Simulation summary

According to r2SCAN meta-GGA, orthorhombic CsRuHgAs (Pmmn, no. 59) has a density of 7.06 g/cm³, an energy above competing phases of 18 meV/atom, a cohesive energy of 2.98 eV/atom and a states at Fermi level of 0.66 per eV per atom.
According to r2SCAN+rVV10, rhombohedral PdZrSe₂S₂ (R-3m, no. 166) has a density of 5.09 g/cm³, an energy above competing phases of 26 meV/atom and a cohesive energy of 4.70 eV/atom.
According to r2SCAN+rVV10, monoclinic Li₆Mg₅In₄Cl₂₀ (C2/m, no. 12) (treated as non-magnetic) has a density of 2.91 g/cm³ and a cohesive energy of 3.48 eV/atom.
According to r2SCAN+rVV10, hexagonal NaPd₃Te₂ (P6/mmm, no. 191) has a density of 7.51 g/cm³, an energy above competing phases of 236 meV/atom, a cohesive energy of 3.55 eV/atom and a states at Fermi level of 0.51 per eV per atom.